First-principles data

cubic TlBr (110)/cubic CeO$_{2}$ (110), coincidence cell 2 by r2SCAN+rVV10 with HSE06 band edges => valence offset (film less substrate) 1.63 eV, conduction offset (film less substrate) 0.00297 eV
chalcopyrite CaGeN$_{2}$ (100)/monoclinic AlGa$_{3}$N$_{4}$ (010) [wurtzite (11-20)] by r2SCAN+rVV10 with HSE06 band edges => valence offset (film less substrate) 0.132 eV, conduction offset (film less substrate) 0.408 eV
tetragonal La$_{2}$O$_{2}$Te (101)/cubic SrF$_{2}$ (111) by r2SCAN+rVV10 with HSE06 band edges => valence offset (film less substrate) 5.99 eV, conduction offset (film less substrate) -0.461 eV
trigonal CaMg$_{2}$Sb$_{2}$ (0001)/rhombohedral BaTiO$_{3}$ (11$\bar{2}$0) by r2SCAN+rVV10 with HSE06 band edges => valence offset (film less substrate) 3.72 eV, conduction offset (film less substrate) 1.22 eV
hexagonal BaAgP (10$\bar{1}$2)/monoclinic As$_{2}$Se$_{3}$ (010) by r2SCAN+rVV10 with HSE06 band edges => valence offset (film less substrate) 0.784 eV, conduction offset (film less substrate) -0.446 eV
hexagonal MoTe$_{2}$ (0001)/olivine-type Ca$_{2}$GeO$_{4}$ (101) by r2SCAN+rVV10 with HSE06 band edges => valence offset (film less substrate) 0.986 eV, conduction offset (film less substrate) -3.26 eV
trigonal SrZn$_{2}$P$_{2}$ (0001)/hexagonal MoTe$_{2}$ (0001) by r2SCAN+rVV10 with HSE06 band edges => valence offset (film less substrate) 0.416 eV, conduction offset (film less substrate) 0.653 eV
Fm-3m NdN(100) on Fm-3m KCl(100) by r2SCAN+rVV10 with HSE06 band edges (remark: 4f levels left out) => valence offset (film less substrate) 4.80 eV, conduction offset (film less substrate) -1.30 eV